Calculated properties

DFT (r2SCAN) gives RbCuSb2Se4·H2O in Pnma a mh* along b of 0.45 m0, a mh* (∥ a) of 3.2 m0 and a mh* (∥ c) of 5.3 m0.
r2SCAN+U gives MnO₇P₂Zn in P1̄ an effective hole mass 9° away from the [101] direction of 22 m0 and a hole mass 9° off the (010) normal of 25 m0.
r2SCAN+rVV10 predicts that C₁₀H₁₇ON in P1 has a mh at 8° to [100] of 5.6 m0 and an effective hole mass 13° away from the [011] direction of 21 m0.
DFT (r2SCAN) gives K₂ZrSi₃O₉·H₂O in P2₁2₁2₁ a mh* (∥ a) of 4.4 m0, a mh* along b of 20 m0 and a mh* (∥ c) of 43 m0.
DFT (r2SCAN) predicts that Sm2SiO4Se in Pbcm has a mh* along b of 0.33 m0 and a mh* (∥ a) of 22 m0.
r2SCAN+U+rVV10 predicts that Cl₆CoHf in C2/c has a mh* along b of 8.1 m0, a mh* (∥ a) of 8.7 m0 and a mh* (∥ c) of 33 m0.
DFT (r2SCAN) gives As₂Be₃O₈ in C2/c an effective hole mass 24° away from the [101̄] direction of 7.9 m0, a mh* along b of 16 m0 and an effective hole mass 7° away from the [101] direction of 20 m0.
DFT (r2SCAN) gives Ba3Bi(BO3)3 in R-3 an in-plane (ab) hole effective mass of 9.7 m0 and a mh* (∥ c) of 7.3 m0.